| compound | symmetry | theory | formation energy from the elements [eV atom⁻¹] |
|---|---|---|---|
| Eu2BiFeO7 | Imma | r2SCAN+U | -2.3 |
| HfCoPt2 | I4/mmm | DFT-r2SCAN | -0.8 |